First-principles data

r²SCAN shifted to the HSE06 gap predicts that NaLi2Ba3H9 in P-3m1 has an E_onset (direct absorption, α = 1/μm) of 3.65 eV, a theoretical absorption onset relative to the band gap of 0.47 eV, an E_onset (direct absorption, α = 10/μm) of 4.37 eV, a 589 nm absorption coefficient due to k-conserving transitions of 0.00 per μm and a theoretical maximum power conversion efficiency of a 0.5 μm thick solar cell from direct absorption of 0.6 %.

r²SCAN shifted to the HSE06 gap gives KNaCmF6 in P-3, trigonal a n(E ⊥ c) at 589 nm of 2.13 and a refractive index nc at 589 nm of 1.89.

r²SCAN+rVV10 gives Na2UZr2Se6 in C2/m, monoclinic a size of the spin moment per uranium atom with spin-orbit interaction included of 2.24 μ_B and a size of the spin moment per zirconium atom with spin-orbit interaction included of 0.27 μ_B.

r2SCAN gives PtAuGe3 in C2/m, monoclinic an unscreened Drude plasma energy of 4.64 eV, a lowest principal unscreened plasma frequency of 3.54 eV, a lowest plasmon energy of 16.96 eV, a plasmonic quality factor −ε1/ε2 at 633 nm of 0.15, an opaque-surface solar absorptance α_sol of 35 % and a light transmittance τv of a 10 nm layer of 18 %.

r2SCAN gives Sc7Rh2Se2 in Imm2 a CIE L* of 70, a CIE 1976 a* coordinate of 5, a CIELAB b* of 7 and a chroma C* of 8.

r²SCAN+U predicts that Ba5Mn3O12F in P63/m has a ρ of 4.99 g cm⁻³.

r2SCAN gives YScAu in Pnma, orthorhombic an elastic stiffness C44 of 49.2 GPa, an elastic stiffness C55 of 12.5 GPa and an elastic stiffness C66 of 39.5 GPa.

r2SCAN predicts that ordered SrZn2Sn0.5Ge1.5 in P-4m2, tetragonal has a DOS at the Fermi level of 0.16 per eV per atom.

r²SCAN+rVV10 gives C12H12Cl2CuN2O10 in P-1, triclinic an enthalpy of formation of -0.2 eV/atom.

r2SCAN gives Sc4HfN4 in R-3m (remark: metallic, and in good metals electrons carry most of the heat) an electronic thermal conductivity LσT at 300 K (Wiedemann–Franz) of 26 W/m-K, a bulk-to-shear modulus ratio of 1.72, a longitudinal sound velocity of 7.03 km/s, a transverse sound velocity of 4.02 km/s, a mean sound speed of 4.47 km/s, a θ_Debye of 567 K and a κL,min of 1.5 W/m-K.

r2SCAN predicts that HfTi3Ga2 in Pmc21 has a shortest Ti–Ga bond length of 2.59 Å and a shortest Hf–Ga bond length of 2.79 Å.

r2SCAN predicts that Fe2TaGa in Fm-3m has an unscreened plasma frequency of 2.88 eV, a square root of the mean-square Fermi velocity of 3.27 ×10⁵ m/s and a ρλ of 20.8 ×10⁻¹⁶ Ω m².

r2SCAN predicts that TiNb in P2_1/m, monoclinic has an unscreened plasma frequency of 3.25 eV, a square root of the mean-square Fermi velocity of 2.27 ×10⁵ m/s, a ρλ of 11.8 ×10⁻¹⁶ Ω m², a lowest free-carrier plasma energy of 2.97 eV, an ωp,max of 3.56 eV and a ρλ product along the best axis of 10.3 ×10⁻¹⁶ Ω m².

HSE06 predicts that NbVO4 in I4_1/a, tetragonal has a theoretical VBM–CBM gap of 2.5 eV.

r2SCAN predicts that La8Ag in I4/mmm, tetragonal has a shortest La–Ag bond length of 3.38 Å and a NN La–La separation of 3.53 Å.

r2SCAN predicts that RbTl4F5 in I4/m, tetragonal has an enthalpy of formation of -2.0 eV/atom.

r²SCAN+U predicts that LiNiOF2 in P2_1/c, monoclinic has an energy offset ΔE to the next same-spin valence band of 0.00 eV.

r²SCAN+rVV10 gives Rb2K3BaBr6 in C2/m, monoclinic a 4p-projected electron count per Rb site in the occupied bands of 6.0, a centroid of the occupied Rb 4p PDOS (EF = 0) of -14.15 eV, a 3p-projected electron count per K site in the occupied bands of 5.8, a centroid of the occupied K 3p PDOS (EF = 0) of -16.83 eV, a 5p-projected electron count per Ba site in the occupied bands of 5.8 and a centroid of the occupied Ba 5p PDOS (EF = 0) of -15.80 eV.

r²SCAN+U gives Nd2CoPtO6 in P21/c (remark: Some of its fitted couplings may be false, so none of these values can be relied on) a θCW without 4f moments of 2.1 K.

r2SCAN gives Cu3Te4 in C2/m, monoclinic a volume of 22 Å^3/atom.

r2SCAN gives Mg4RhPtGe2 in P-6m2, hexagonal a mean imaginary part of the interband dielectric function from 800 to 2500 nm of 18.

r²SCAN+rVV10 gives Tl3Pu3HfS8 in R-3m a hull distance of 27 meV per atom, an E_coh per atom of 4.87 eV/atom, a ρ of 7.15 g cm⁻³ and an energy of formation including the spin-orbit interaction of -1.524 eV/atom.

r2SCAN predicts that LaZr2Pt2 in I4/mmm, tetragonal has an unscreened plasma frequency of 4.44 eV, a square root of the mean-square Fermi velocity of 5.10 ×10⁵ m/s, a ρλ of 13.0 ×10⁻¹⁶ Ω m², a lowest free-carrier plasma energy of 4.11 eV, an ωp,max of 4.59 eV and a ρλ product along the best axis of 11.9 ×10⁻¹⁶ Ω m².

r2SCAN gives Sr2Pd3Ge5 in Ibam, orthorhombic an imaginary part of the interband dielectric function at 0.5 eV of 94, an imaginary part of the interband dielectric function at 0.75 eV of 60, an imaginary part of the interband dielectric function at 1 eV of 37, an imaginary part of the interband dielectric function at 1.25 eV of 25, an imaginary part of the interband dielectric function at 1.5 eV of 19 and an imaginary part of the interband dielectric function at 2 eV of 13.